{"compound": "hcp Ru (11-24)[1-100] symmetric tilt grain boundary containing In", "system": "Ru substitutional site, 1.2 Å off the boundary plane, 1 solute/0.65 nm²", "method": "DFT (r2SCAN)", "remark": "this method missed its lab check", "segregation energy ΔE_seg from a bulk Ru substitutional site (negative if bound) [eV]": -0.40}